Simulation summary

transition-state theory on ωB97M-V//r²SCAN+rVV10 run on a-Al2O3 with a surface OH coverage of 7.2 per nm², reaction Ru(cymene)(chd) → Ru(cymene)* + chd (Ru(cymene)(chd) = (1,3-cyclohexadiene)(p-cymene)ruthenium), surface cell area 1.11 nm², p = 10 Pa (remark: r2SCAN+rVV10 missed its lab check on sticking probabilities; a lower path may exist; crowded by its periodic images; includes a surface proton's move; one patch of a glass that a learned potential made; other bonds change too; the adsorbed product is no minimum; the products lie above the transition state; the saddle may be that of another motion; the slab has a lower form) finished: log10 of the net rate per site in s⁻¹ at 150 °C, for this reaction in the absence of competing ones = -26.7, log10 of the net rate per site in s⁻¹ at 250 °C, for this reaction in the absence of competing ones = -20.2, log10 of the net rate per site in s⁻¹ at 350 °C, for this reaction in the absence of competing ones = -16.4, log10 of the net rate per site in s⁻¹ at 450 °C, for this reaction in the absence of competing ones = -13.7
r²SCAN+rVV10 run on Ge(100)-(2×1), with one H on each dimer atom, reaction Ge-H* + MoCl5 → Ge-Cl* + MoHCl4, 1.28 nm² cell (remark: this method missed its lab check on barriers; a lower path may exist) finished: ETS − E(separated reactants) = -0.25 eV
transition-state theory on optB88-vdW//r²SCAN+rVV10 run on HfO2(-111) (monoclinic, hydroxylated, terminal OH 2.3/nm², bridging OH 2.3/nm²), bis(ethylcyclopentadienyl)ruthenium adsorbed on a full inhibitor layer of (dimethylamino)trimethylsilane (bound by SiMe3(NMe2) + H* → SiC3H9* + C2H7N; 3.1 per nm²), less one molecule per cell,, surface cell area 1.31 nm², p = 10 Pa (remark: not checked against measurements; the reference layer relaxed to a lower form; with estimated vibrations) finished: lg θeq for molecular adsorption at 250 °C, with no reactions considered = -7.2
transition-state theory on optB88-vdW//r²SCAN+rVV10 run on (101) face of α-cristobalite (SiO2) bearing 4.9 NH2 groups per square nanometer, tetrakis(ethylmethylamido)hafnium adsorbed, surface cell area 1.63 nm², p = 10 Pa (remark: not checked against measurements; the slab has a lower form; the surface is metastable, as it has a lower form) finished: lg θeq for molecular adsorption at 250 °C, with no reactions considered = -7.5
r²SCAN+rVV10 run on bare W(110), AlCl3 adsorbed on a full inhibitor layer of aniline (bound by aniline → C6H6N* + ½ H2; 2.7 per nm²), 1.48 nm² cell (remark: not checked against measurements) finished: molecular adsorption energy, E(surface + molecule) − E(surface) − E(molecule) = -1.88 eV
rev-vdW-DF2//r²SCAN+rVV10 run on bare Ru(0001), reaction Ru(tmm)(CO)3 → Ru(tmm)(CO)2* + CO* (Ru(tmm)(CO)3 = tricarbonyl(trimethylenemethane)ruthenium) at a full inhibitor layer of FC6H4NH2 (bound by FC6H4NH2 → C6H5NF* + ½ H2; 2.5 per nm²), less one molecule per cell,, 1.57 nm² cell (remark: not checked against measurements) finished: reaction energy to the adsorbed products, relative to the separated reactants = -2.85 eV
optB88-vdW//r²SCAN+rVV10 run on clean TiN(100), reaction [C4H9S]* + WOCl4 → Cl* + [C4H9S]WOCl3* at a full inhibitor layer of butanethiol (bound by BuSH → C4H9S* + ½ H2; 5.6 per nm²), less one molecule per cell,, supercell area of 1.78 nm² (remark: not checked against measurements; other bonds change too; the reference layer relaxed to a lower form; the top may be a constrained point on the way into the layer) finished: ETS − E(separated reactants) = -0.48 eV
transition-state theory on rev-vdW-DF2//r²SCAN+rVV10 run on bare tantalum(110), HfCl4 adsorbed on a full inhibitor layer of aniline (bound by aniline → C6H6N* + ½ H2; 2.4 per nm²), less one molecule per cell,, supercell area of 1.23 nm² (remark: not checked against measurements; with estimated vibrations) finished: Arrhenius activation energy of molecular desorption at 250 °C = 2.88 eV, log10 of the rate coefficient for molecular desorption in s⁻¹ at 150 °C = -16.3, log10 of the rate coefficient for molecular desorption in s⁻¹ at 250 °C = -9.8, log10 of the rate coefficient for molecular desorption in s⁻¹ at 350 °C = -5.3
transition-state theory on optB88-vdW//r²SCAN+rVV10 run on bare copper(111), reaction C7H5O2* → C7H5O* + O* at a full inhibitor layer of benzoic acid (bound by PhCOOH → C7H5O2* + ½ H2; 5.4 per nm²), supercell area of 1.48 nm² (remark: r2SCAN+rVV10 missed its lab check on layers' densities and losses; other bonds change too; with estimated vibrations) finished: kB T² d ln k_fwd/dT at 250 °C = 2.33 eV, log10 of the forward reaction rate constant in s⁻¹, T = 250 °C = -9.3, log10 of the site-normalised forward rate (s⁻¹) at 250 °C, reverse step neglected = -9.3
RPBE//r²SCAN+rVV10 run on bare W-terminated WC(0001), tricarbonyl(2,3-dimethylbutadiene)ruthenium adsorbed, supercell area of 0.88 nm² (remark: not checked against measurements) finished: molecular adsorption energy, E(surface + molecule) − E(surface) − E(molecule) = -2.49 eV
r²SCAN+rVV10 run on wz-CoO(0001) with 5.7 bridging OH nm⁻², as a model of the native oxide on cobalt, reaction O-[C3H9Si]* + Hf(NMe2)4 → O-Hf(NMe2)3* + [C3H9Si]NMe2 (Hf(NMe2)4 = tetrakis(dimethylamido)hafnium) at a full inhibitor layer of (dimethylamino)trimethylsilane (bound by SiMe3(NMe2) + H* → SiC3H9* + C2H7N; 2.8 per nm²), less one molecule per cell,, supercell area of 1.40 nm² (remark: not checked against measurements) finished: ETS − E(separated reactants) = 0.17 eV, activation barrier from the adsorbed state = 0.95 eV, reaction energy to the adsorbed products, relative to the separated reactants = -0.22 eV, overall energy change of reaction from isolated reactants to isolated products = -0.61 eV
optB88-vdW//r²SCAN+rVV10 run on hydroxylated monoclinic ZrO2(-111), with 4.5 bridging OH per nm², carrying the product of O-H* + Mo(MeCp)(CO)2(NO) → O-Mo(CO)2(NO)* + MeCpH, reaction Mo(CO)2(NO)* + H2 → Mo(CO)(NO)(H2)* + CO (with further changes of bonds, with the co-reactant's H-H bond parted), supercell area of 1.33 nm² (remark: not checked against measurements; other bonds change too; the reference surface relaxed to a lower form) finished: overall energy change of reaction from isolated reactants to isolated products = 1.18 eV, desorption energy of the gaseous by-product = 0.25 eV
transition-state theory on rev-vdW-DF2//r²SCAN+rVV10 run on Cl-capped silicon (100)-(2×1) surface, one Cl on each atom of the dimers, reaction Ru(PhEt)(Et-chd) → Ru(PhEt)* + Et-chd (Ru(PhEt)(Et-chd) = (1-ethyl-1,4-cyclohexadiene)(ethylbenzene)ruthenium), surface cell area 1.18 nm², p = 10 Pa (remark: this method missed its lab check on sticking probabilities; a lower path may exist; a spin crossing wasn't calculated; crowded by its periodic images) finished: lg(k_rev/s⁻¹), T = 250 °C = 7.4, log10 of the reaction probability at 250 °C = -18.8
transition-state theory on optB88-vdW//r²SCAN+rVV10 run on amorphous MoO3 with 4.1 OH/nm² (model of the native oxide on Mo), reaction C2H3O2* + H2 → AcOH + H* at a full inhibitor layer of acetic acid (bound by AcOH + OH* → C2H3O2* + H2O; 4.1 per nm²), surface cell area 1.46 nm², p = 10 Pa (remark: r2SCAN+rVV10 missed its lab check on layers' densities and losses; an upper limit; from a constrained structure, not a true saddle; one patch of a glass that a learned potential made; the loss may only thin the layer; the reference surface relaxed to a lower form; with estimated vibrations) finished: log10 of the net rate per site in s⁻¹ at 150 °C, for this reaction in the absence of competing ones = -13.0, log10 of the net rate per site in s⁻¹ at 250 °C, for this reaction in the absence of competing ones = -9.8, log10 of the net rate per site in s⁻¹ at 350 °C, for this reaction in the absence of competing ones = -7.6, log10 of the net rate per site in s⁻¹ at 450 °C, for this reaction in the absence of competing ones = -5.9
ωB97M-V//r²SCAN+rVV10 run on a-WO3 with 4.1 OH/nm² (W native oxide model), reaction O-[C5H13O2Si]* + HfCl4 → O-HfCl3* + [C5H13O2Si]Cl at a full inhibitor layer of trimethoxy(propyl)silane (bound by Si(nPr)(OMe)3 + H* → SiC5H13O2* + CH4O; 2.0 per nm²), supercell area of 1.46 nm² (remark: not checked against measurements; from a constrained structure, not a true saddle; one patch of a glass that a learned potential made) finished: ETS − E(separated reactants) = 1.22 eV, activation barrier from the adsorbed state = 2.32 eV
transition-state theory on optB88-vdW//r²SCAN+rVV10 run on bare β-Mo2N(001), reaction SiMe3(NMe2) → C5H14NSi* + H* (by C-H scission, on the surface's metal atoms; SiMe3(NMe2) = (dimethylamino)trimethylsilane), 1.44 nm² cell, gas at 10 Pa (remark: r2SCAN+rVV10 missed its lab check on sticking probabilities; its electronic state is in doubt; r2SCAN+rVV10's magnetism here may be an artefact; the slab has a lower form) finished: activation energy for reaction out of the adsorbed state from the Arrhenius equation at 250 °C = 0.48 eV, lg(k/s⁻¹) for the reaction starting from the adsorbed state, 250 °C = 7.7, lg(k_rev/s⁻¹), T = 250 °C = 3.3, log10 of the reaction probability at 250 °C = 0.0